Cd5ZnS2Te4 (P3m1) by DFT-PBEsol → frequency of the lowest Γ-point optical mode (negative values denote imaginary frequencies) 18.65 cm^-1
Zr8LiPdAg2 (I4/mmm), +4.5% shear strain between [100] and [001] by DFT-PBEsol → frequency of the lowest Γ-point optical mode (negative values denote imaginary frequencies) 33.63 cm^-1
Hf2NbZn (P4/mmm) by PET-OMAD-S (machine-learned potential) → frequency of the lowest Γ-point optical mode (negative values denote imaginary frequencies) 85.16 cm^-1
GdScO3 (Pnma), -1% uniaxial strain along [001] by DFT-r2SCAN → frequency of the lowest Γ-point optical mode (negative values denote imaginary frequencies) 84.90 cm^-1
fluorite-type PtSn2 (Fm-3m), +2.4% biaxial strain in the (110) plane, other dimensions held by DFT-PBEsol → frequency of the lowest Γ-point optical mode (negative values denote imaginary frequencies) 108.4 cm^-1
MoCo (P4/mmm), +2% biaxial strain in the (001) plane, other dimensions held by DFT-PBEsol → frequency of the lowest Γ-point optical mode (negative values denote imaginary frequencies) 166.3 cm^-1
ordered In0.5Al0.5Sb (P-4m2), -0.8% biaxial strain in the (001) plane by DFT-HSE06 → frequency of the lowest Γ-point optical mode (negative values denote imaginary frequencies) 40.49 cm^-1
BeCd2S2Se (Imm2) by DFT-r2SCAN → frequency of the lowest Γ-point optical mode (negative values denote imaginary frequencies) 45.90 cm^-1, one-third of the trace of the high-frequency dielectric tensor 5.659, mean long-wavelength refractive index 2.379
Rh2O3(II)-type gallium sesquioxide, +2% uniaxial strain along [001] by DFT-r2SCAN → frequency of the lowest Γ-point optical mode (negative values denote imaginary frequencies) 135.9 cm^-1
Cd2In3GaO8 (R-3m) by DFT-PBEsol → frequency of the lowest Γ-point optical mode (negative values denote imaginary frequencies) 85.02 cm^-1
ordered In0.5Ga0.5F3 (R-3) by DFT-PBEsol → frequency of the lowest Γ-point optical mode (negative values denote imaginary frequencies) 119.9 cm^-1, one-third of the trace of the high-frequency dielectric tensor 2.381, mean long-wavelength refractive index 1.543, optical birefringence (extraordinary minus ordinary) 0.012
Cd4Zn3S6Se (R3m) by DFT-r2SCAN → frequency of the lowest Γ-point optical mode (negative values denote imaginary frequencies) 24.17 cm^-1
HfTeSe (C2/m), at 4 GPa by r2SCAN+D3(BJ) → frequency of the lowest Γ-point optical mode (negative values denote imaginary frequencies) 63.52 cm^-1
Ba2LaTaO6 (R-3), +2.4% biaxial strain in the (10-10) plane by DFT-HSE06 → frequency of the lowest Γ-point optical mode (negative values denote imaginary frequencies) 54.52 cm^-1
vanadium tetraphosphide (VP4) (C2/c), -1.6% biaxial strain in the (100) plane by DFT-PBEsol → frequency of the lowest Γ-point optical mode (negative values denote imaginary frequencies) 152.3 cm^-1
Cd2MgS2Te (I-4m2) by DFT-r2SCAN → frequency of the lowest Γ-point optical mode (negative values denote imaginary frequencies) 39.84 cm^-1